DFT results

With ωB97M-V/SMD//B3LYP-D4, we obtain for the wet-etch step in which aqueous HF2⁻ cleaves Si(OH)3-H at the Si-H bond (3 extra explicit H2O, [etchant] = 1 M, associative pathway) (remark: this method missed its lab check; the change with temperature is unreliable) a Δ‡G at 80 °C (greatest increase from the reactants or any preceding local minimum) of 66.6 kJ/mol and a log10(k_Eyring/s⁻¹) per bond at 80 °C with 1 mol/L etchant of 3.0.
Calculations on GaCl(NH2)2⁺ → NH2⁺ + GaCl(NH2) (gas phase) with ωB97M-V//ωB97X-D3(BJ) (remark: not checked against measurements) yield a D(0 K) of 5.54 eV.
With RPBE//rev-vdW-DF2, we obtain for HCO adsorbed on N-terminated ε-TaN(10-11) (remark: the same calculation in rev-vdW-DF2 missed its lab check) a reaction energy to form it from the gases CH4, H2O and H2 of 0.17 eV.
With rev-vdW-DF2, we obtain for a ferromagnetic Ni(100) slab with one S-for-Ni substitution 1.7 Å below the surface (S moves off-site on relaxation) (remark: this method missed its lab check on pure metals; metastable, as the impurity lies over 1 eV lower away from the site) a substitution energy with S referenced to gas-phase H2S minus H2 and Ni to ferromagnetic bulk Ni of 0.03 eV and an energy change on moving the impurity to this site from an equivalent site 5.2 Å below the surface of -0.22 eV.